Relaxed structures from a DFT study of F on O's site next to Si on Ge's site in GeO2 (P3121)

They can include metastable forms, forms that only their symmetry keeps from distorting, and reference structures, such as a clean host or a free molecule. Many lattices were held, and may come from another functional. Learned potentials proposed many of the starting structures, and made any amorphous part.

A supercell with the defect (1 F, 41 Ge, 83 O and 1 Si atoms, charge +1), relaxed in r2SCAN:
126
Lattice="-2.4936 4.3191 -11.3491 12.4682 -4.3191 0 -9.9746 -8.6383 0" pbc="T T T"
Ge -3.639 -6.241 -11.337
Ge 1.322 -6.236 -11.334
Ge -6.125 -1.938 -11.341
O 8.145 -0.437 -11.028
O -9.349 -4.697 -10.889
O -6.769 -0.384 -10.859
O -1.795 -0.352 -10.884
O 3.262 -0.336 -10.853
O -4.235 -4.681 -10.83
O 0.841 -4.644 -10.844
O -1.307 -2.96 -9.996
O 3.698 -2.958 -9.952
O -3.79 1.358 -9.964
O -3.732 -7.304 -9.937
O -6.287 -2.994 -9.946
O 1.239 1.398 -9.94
O 1.092 -7.326 -9.798
Ge 7.255 -0.039 -9.57
Ge 4.73 -4.28 -9.458
Ge -0.185 -4.176 -9.483
Ge -2.769 0.024 -9.468
Ge 2.281 0.07 -9.453
Ge -10.157 -4.37 -9.389
Ge -5.228 -4.291 -9.433
O -1.075 -5.626 -9.015
O 1.234 -1.242 -8.953
O -6.231 -5.629 -8.924
O 3.685 -5.588 -8.926
O -3.799 -1.287 -8.942
O 6.218 -1.266 -8.91
O -1.304 3.06 -8.851
O -1.453 -8.338 -8.373
Ge -0.293 -7.063 -8.448
O -9.113 -3.901 -8.089
O -4.21 -3.911 -8.058
O 5.756 -3.909 -8.083
O 0.817 -3.85 -8.097
O -1.721 0.385 -8.106
O 3.292 0.416 -8.059
Ge 3.934 -6.647 -7.55
Ge -3.583 -2.357 -7.564
Ge 6.397 -2.371 -7.556
Ge 1.432 -2.295 -7.563
Ge -6.071 -6.673 -7.523
Ge -1.117 1.909 -7.516
O 0.705 -7.145 -7.057
O -6.877 -2.568 -7.072
O -1.907 -2.588 -7.112
O 3.084 -2.568 -7.073
O 8.059 -2.623 -7.072
O 0.557 1.705 -7.061
O -4.44 -6.876 -6.939
O 3.075 -6.012 -6.156
O 0.574 -1.668 -6.168
O 5.578 -1.706 -6.153
O 0.559 -10.398 -6.115
F -2.184 -6.055 -6.093
O -6.942 -6.01 -6.149
O -4.389 -1.733 -6.132
Ge -8.595 -6.271 -5.653
Ge 1.414 -6.297 -5.68
Ge -1.092 -1.935 -5.699
Ge 3.914 -1.928 -5.664
Si -3.689 -6.295 -5.626
Ge 6.412 -6.267 -5.644
Ge 8.859 -1.972 -5.648
O 0.658 -4.78 -5.276
O -1.728 -9.046 -5.182
O 3.237 -9.036 -5.162
O -1.747 -0.394 -5.19
O 3.282 -0.375 -5.16
O -4.298 -4.884 -5.121
O 5.792 -4.714 -5.135
O -3.747 -7.331 -4.383
O -8.766 -7.336 -4.266
O 1.22 -7.33 -4.281
O -6.286 -3.057 -4.305
O -1.277 -3.014 -4.326
O 3.709 -3.018 -4.303
O 8.667 -3.036 -4.267
Ge 2.248 -8.652 -3.764
Ge -2.751 -8.646 -3.816
Ge -5.293 -4.389 -3.765
Ge -0.269 -4.355 -3.837
Ge 9.709 -4.362 -3.799
Ge 4.75 -4.323 -3.777
Ge 2.243 -0.027 -3.789
O 1.221 -9.977 -3.263
O 8.676 -5.68 -3.295
O -1.32 -5.647 -3.313
O 3.707 -5.645 -3.294
O 1.207 -1.353 -3.315
O 6.174 -1.311 -3.304
O -6.374 -5.642 -3.18
O 0.783 -3.988 -2.475
O -6.753 -8.303 -2.373
O 3.237 -8.255 -2.368
O -1.788 -8.246 -2.404
O -4.278 -3.981 -2.397
O 10.721 -3.971 -2.416
O 5.711 -3.912 -2.366
Ge 1.33 -11.054 -1.888
Ge -1.161 -6.691 -1.911
Ge 3.858 -6.686 -1.89
Ge -3.642 -2.429 -1.91
Ge 1.366 -2.427 -1.937
Ge 6.333 -2.346 -1.894
Ge -6.141 -6.756 -1.844
O -4.472 -6.948 -1.375
O 0.503 -6.929 -1.415
O 5.512 -6.917 -1.375
O -1.982 -2.732 -1.438
O 3.015 -2.651 -1.394
O 7.981 -2.598 -1.364
O 2.972 -11.326 -1.291
O 0.515 -1.76 -0.553
O 0.521 -10.359 -0.496
O -4.492 -10.263 -0.531
O -1.978 -6.015 -0.511
O 3.005 -6.004 -0.513
O 8.023 -6.043 -0.512
O -6.965 -6.2 -0.375
Ge -1.15 -2.002 -0.082
Ge 1.333 -6.214 -0.049
Ge 6.358 -6.224 -0.002
Ge 3.837 -1.923 -0.031
